Within MACE-MPA-0 (machine-learned potential), CoGeNiSi (P2_1/m, No. 11) (periodic 1/1 multilayer) is found to have a bulk modulus of 155 GPa.
Within PET-OMAD-S (machine-learned potential), ordered Sc0.5In0.5N (P3m1, No. 156) (periodic 2/2 multilayer) is found to have a formation energy of -0.90 eV per atom.
A 2D slab of Sb2SeTe2 (bilayer, 180° twist, Se on top of Te) was studied in HSE06 (remark: doubtful), where its ionization potential equals 4.56 eV.
CrFe (P4/nmm) (2 + 2 superlattice) was studied in PBEsol (remark: not the ground state), where its density of states within about 0.4 eV of the Fermi level equals 1.109 states/eV per atom, its spin polarisation near the Fermi level equals 22.20 %, its largest spin moment on one atom equals 1.910 μB, its Drude plasma energy (mean over directions) equals 5.607 eV, its Drude plasma energy (in the basal plane) equals 5.721 eV and its Drude plasma energy (along c) equals 5.373 eV.